DFT results

HfSiC2 (space group P63mc, no. 186) | DFT (PBEsol) | lattice constant a: 3.346 Å | lattice constant c: 10.71 Å
HfSi2N4 (space group Cc, no. 9), O substitutional on N (ON) (site 1 of 4), 4.17% O | DFT (PBE) | lattice constant a: 6.281 Å | lattice constant b: 9.713 Å | lattice constant c: 5.699 Å | mean distance from the doped site to its 2 nearest neighbours: 1.750 Å | change in volume per atom: 0.314 %
zinc telluride (ZnTe) (space group F-43m, no. 216), Cd substitutional on Zn (CdZn), 1 in 16 | DFT (PBE) | lattice constant a: 6.209 Å | mean distance from the doped site to its 4 nearest neighbours: 2.829 Å | change in volume per atom: 1.338 %
ordered ZrSSe0.5Te0.5 (space group P3m1, no. 156) | PBE+D3(BJ) | lattice constant a: 3.609 Å | lattice constant c: 12.64 Å
ordered Hf0.5Zr0.5C (space group R-3m, no. 166) | DFT (PBE) | lattice constant a: 3.309 Å | lattice constant c: 16.21 Å
Hf2Zr2CN3 (space group R3m, no. 160), O substitutional on N (ON) (next to 3 Hf and 3 Zr), 1 in 12 | DFT (PBE) | lattice constant a: 3.254 Å | lattice constant c: 31.83 Å | mean distance from the doped site to its 6 nearest neighbours: 2.358 Å | change in volume per atom: 0.122 %
TaWSSe3 (space group P3m1), Sb substituting for W, 1 in 4 | rVV10 | lattice constant a: 3.493 Å | lattice constant c: 12.58 Å | mean distance from the doped site to its 6 nearest neighbours: 2.708 Å | change in volume per atom: 4.087 %
Sn2Si2CGe3 (space group R3m) | DFT (PBEsol) | lattice constant a: 3.917 Å | lattice constant c: 38.88 Å
ordered Hf0.5Ti0.5O2 (space group Pc, no. 7) | DFT (PBEsol) | lattice constant a: 5.602 Å | lattice constant b: 4.721 Å | lattice constant c: 5.636 Å | density: 7.055 g/cm³ | mean distance to the nearest neighbour: 1.932 Å | β of the conventional cell: 113.5 °; vs observed: Hf0.5Ti0.5O2 (Pbcn): density = 7.21 g/cm³
ordered InP0.5Sb0.5 (space group R3m, no. 160), Cd substitutional on In (CdIn) (next to 1 P and 3 Sb), 1 in 14 | DFT (PBEsol) | lattice constant a: 4.342 Å | lattice constant c: 21.80 Å | mean distance from the doped site to its 4 nearest neighbours: 2.678 Å | change in volume per atom: -0.685 %
PtCuAl3 (space group P-3m1, no. 164), Zn substitutional on Al (ZnAl) (next to 6 Al, 1 Cu and 4 Pt), 1 in 18 | DFT (PBE) | lattice constant a: 4.234 Å | lattice constant c: 10.17 Å | mean distance from the doped site to its 11 nearest neighbours: 2.784 Å | change in volume per atom: 0.043 %
Hf3Nb3C5 (space group Cm, no. 8), B substitutional on C (BC) (site 1 of 3), 20% B | DFT (PBE) | lattice constant a: 5.621 Å | lattice constant b: 9.747 Å | lattice constant c: 5.621 Å | mean distance from the doped site to its 6 nearest neighbours: 2.306 Å | change in volume per atom: 1.638 %